At the DFT-PBEsol level, BaMg3Te4 (barium magnesium telluride) in P4/mmm, No. 123 shows a heat of formation of -0.92 eV atom⁻¹.